Calculated properties

Compound & Space group & System & Theory & Remark & Surface energy per unit area [J/m^2] \\
\hline
(10-10) Al3RuSc3Sn2 surface & P-62m & thickness t = 12.0 Å & HISS & doubtful: it includes the strain energy of another functional's geometry & 1.22 \\
(1 1 0) IrMo surface & P4/mmm & thickness t = 5.8 Å & LDA & doubtful: it includes the strain energy of another functional's geometry & 3.74 \\